1. low-density amorphous InGaZnO4 (5.24 g/cm³), In atom (neighbours O at 2.02, 2.11, 2.11 and 2.19 Å; nearest metal Ga at 3.12 Å; 1.82 Å from the defect) at an O vacancy with one H 4.1 Å away (charge 0; as H on metal; the missing O was bonded to 2 In and 1 Zn; the metals nearest to the vacant site are In at 1.8 Å, In at 1.9 Å, Zn at 2.2 Å, Zn at 2.5 Å and In at 3.5 Å): LAK on r2SCAN geometries (remark: a learned potential made the glass; this form is never the stable one in HSE06) net s spin on the atom (in its PAW sphere) 0.017 electrons, net p spin on the atom (in its PAW sphere) 0.036 electrons, net d spin on the atom (in its PAW sphere) 0.011 electrons